DFT results

HISS gives an O vacancy with added N near the interface of amorphous HfO2 on amorphous Al2O3 (0.1 Å into the amorphous Al2O3 from interface 1) (remark: one site in one model; the defect moves or rebonds away from this site; includes a wider rearrangement of the stack; an unsure charge correction; its depth differs with its charge; the same calculation in HSE06 missed its lab check) an ε(+4/+2) − E_VBM, a-HfO2 of 1.99 eV.
hybrid DFT (HSE06) gives interstitial O near the a-HfO2/a-SiO2 interface (d = 5.3 Å from interface 1 into a-HfO2, bonding: 2 O (q = +2), 3 Hf (q = -2)) (remark: one site in one model; a metastable level; the defect moves or rebonds away from this site; this method missed its lab check) an ε(-1/-2) − E_VBM, a-HfO2 of 1.27 eV, a depth of the (-1/-2) defect level below the conduction band edge of amorphous HfO2 of 4.29 eV, an ε(-1/-2) − E_VBM, a-SiO2 of 2.01 eV and a depth of the (-1/-2) defect level below the conduction band edge of amorphous SiO2 of 5.46 eV.